Calculated properties

DFT-r2SCAN run on Ta44PdB90 [#12] finished: density = 12.19 g cm⁻³, cohesive energy per atom = 7.41 eV/atom, DOS at EF = 0.30 per eV per atom
r2SCAN+U run on HfVO4 [C2/m] finished: incompressibility = 152 GPa
DFT-r2SCAN run on MgHf2Ni9 [#166] finished: largest local moment = 0.26 Bohr magnetons, saturation magnetisation μ_0M_s = 0.10 T, unsigned degree of spin polarisation at EF = 74 %, energetic preference for ferromagnetism over the lowest-lying alternative ordering = 6 meV per magnetic atom
DFT-r2SCAN run on TiZn2 Laves phase finished: rigidity modulus = 79 GPa, Young's modulus E = 194 GPa
DFT-r2SCAN run on (103)-oriented Mo2Si surface [#140] finished: work function = 4.31 eV
r2SCAN+rVV10 run on Nb3Te4S2 [C2/m] finished: incompressibility = 36 GPa
r2SCAN+rVV10 run on (001)-oriented InAsTe surface [#62] finished: valence band maximum below the vacuum level = 5.26 eV
the study of a defect (r2SCAN, along one configuration coordinate) run on SnV4O12 [C2], Co on Sn's site finished: defect luminescence FWHM at 300 K = 0.54 eV, Huang–Rhys parameter S of the defect center = 7.4